Within LDA, Te substituting for Br (next to 3 Mn) in MnFeBr<sub>4</sub> in R-3m, no. 166 (1 in 16) (remark: doubtful: it includes the strain energy of another functional's geometry) is found to have a substitution energy E<sub>sub</sub> of 2.27 eV.
Within SevenNet-l3i5 (machine-learned potential), Mn<sub>4</sub>Cr<sub>3</sub>Ru in Pmmm, no. 47 is found to have a ΔE<sub>f</sub> of -0.01 eV per atom.
A (010) slab of RuIr<sub>2</sub>Co in Cm, no. 8 (4.0 Å film) was studied in PBEsol+DMFT, where its largest screened d-shell local moment in the paramagnetic phase equals 1.123 Bohr magnetons, its largest unscreened (instantaneous) d-shell local moment equals 1.752 Bohr magnetons and its quasiparticle mass enhancement factor m*/m<sub>b</sub> equals 1.696.
Within N12, Sn substituting for Ga (site 2 of 4) in Ga4Al4As5Sb3 in P3m1 (1 in 12) (remark: doubtful) is found to have a M<sub>tot</sub> per cell of 0.224 Bohr magnetons and a maximum site-projected spin moment of 0.032 Bohr magnetons.
Within vdW-DF2, a (11-20) slab of Mg<sub>2</sub>Pb<sub>2</sub>SnS<sub>5</sub> in R3m, no. 160 (5.9 Å film) is found to have a CBM depth below vacuum of 4.23 eV.
A thin (110)-oriented layer of Sc<sub>2</sub>ZrZn (about 9 Å thick (on the ordered crystal's own axes), with Y for the outermost Sc) was studied in r2SCAN, where its DOS near E<sub>F</sub> (about ±0.2 eV) equals 1.040 states/eV per atom.
V4Co4SiGe3 in P-43m was studied in PBEsol, where its V/N equals 13.3 Å³ per atom.
A (010) slab of K<sub>2</sub>SrZn<sub>2</sub>S<sub>4</sub> in C2/m, no. 12 (6.0 Å film) was studied in PBEsol+D3(BJ), where its ionisation energy equals 2.56 eV.
Within r2SCAN+D3(BJ)-ATM, a neutral Na antisite on the Zn site in NaZnSeH in R-3m, no. 166 (32-atom cell, from the pure elements) is found to have a formation energy E<sub>f</sub> of 1.53 eV.
Y<sub>2</sub>IrCoZn in Imm2, no. 44 was studied in SOGGA, where its DOS near E<sub>F</sub> (about ±0.4 eV) equals 0.696 states/eV per atom.
Within rMS-RPBEl, Rh<sub>5</sub>SiGe<sub>2</sub> in Pmc2<sub>1</sub>, no. 26 is found to have a DOS near E<sub>F</sub> (about ±0.4 eV) of 0.495 states/eV per atom.
Sb substituting for Pt in Sr<sub>3</sub>ZnPtO<sub>6</sub> in R-3c, no. 167 (1 in 4) was studied in HSE06 (remark: doubtful: it includes the strain energy of another functional's geometry), where its substitution energy E<sub>sub</sub> equals -0.12 eV.